DFT results

CoZnRbH₆ (space group P312, no. 149) was studied in LDA, where its electron effective mass equals 1.58 m0.
Within r2SCAN, Ag3NO3Se (space group R3c) (+1.5% uniaxial strain along [1-100]) is found to have an electron effective mass of 0.47 m0.